TaTiBa₂O₆ (P4/mmm) / DFT (r2SCAN) / formation energy from the elements -3.3 eV atom⁻¹